Calculated properties

SrCaPt2SiGe5 in #38 / r²SCAN-L (remark: doubtful: it includes the strain energy of another functional's geometry) / enthalpy of mixing ΔH_mix from the Amm2 end members Sr2Pt2SiGe5 and Ca2Pt2SiGe5 0.565 meV atom⁻¹